Calculated properties

Task: estimate the LDA result for Pt7Sb (Fm-3m).
Answer: DOS near EF (about ±0.2 eV) 1.127 states/eV per atom

Task: estimate the WC result for Au2CuSb4 (R-3m).
Answer: DOS near EF (about ±0.2 eV) 0.432 states/eV per atom

Task: estimate the AM05 result for AgAl6CoRu2 (Amm2).
Answer: DOS near EF (about ±0.2 eV) 0.369 states/eV per atom

Q: What does PBEsol give for CrFrTe2 (R-3m) (same cell size and shape as FrCrSe2)?
A: The DOS near EF (about ±0.2 eV) is 0.149 states/eV per atom, the spin polarization near EF is 30.63 %, the arithmetic mean of the Voigt and Reuss shear moduli is 30.04 GPa, the VRH-averaged elastic modulus E is 80.40 GPa, the elastic modulus C11 is 117.7 GPa and the elastic modulus C12 is 49.30 GPa.

Task: estimate the LDA result for Fe3Ge2 (R-3m) (↑↑↓).
Answer: DOS near EF (about ±0.2 eV) 1.513 states/eV per atom, spin polarization near EF 1.42 %, maximum local spin moment 1.487 μ_B and total energy with respect to the ferromagnetically initialised state 163.9 meV per Fe atom

Task: estimate the LAK result for AuCu2Li (I-4m2) (+2.4% biaxial strain in the (110) plane).
Answer: DOS near EF (about ±0.2 eV) 0.251 states/eV per atom and ⟨vF⟩ 10.38 10⁵ m/s

Q: What does r2SCAN give for CuPt7 (Fm-3m) (under uniaxial strain of +2% in the [111] direction, other dimensions fixed)?
A: The DOS near EF (about ±0.2 eV) is 1.222 states/eV per atom, the E(ε) − E(0) is 6.636 meV/atom and the tension-positive uniaxial stress is 6.997 GPa.

Q: What does r²SCAN+SOC give for CaGe2Rh3 (P6/mmm) (remark: doubtful)?
A: The DOS near EF (about ±0.2 eV) is 0.302 states/eV per atom.

Q: What does PBEsol give for RuCu4Ni4 (I4/mmm)?
A: The DOS near EF (about ±0.2 eV) is 1.045 states/eV per atom, the spin polarization near EF is -47.29 % and the maximum local spin moment is 1.202 μ_B.

Task: estimate the r2SCAN result for AsCaRh (P4_2/mmc).
Answer: DOS near EF (about ±0.2 eV) 0.643 states/eV per atom

Q: What does LDA give for Co2ScTi4Y (Pm) (remark: doubtful: the average over energy may be far from the value at the Fermi level itself, and can even change the other way)?
A: The DOS near EF (about ±0.2 eV) is 1.314 states/eV per atom.

Q: What does N12 give for Ni8W (I4/mmm) (+1.2% [100] uniaxial strain)?
A: The DOS near EF (about ±0.2 eV) is 1.128 states/eV per atom, the E(ε) − E(0) is 1.098 meV/atom and the tension-positive uniaxial stress is 2.783 GPa.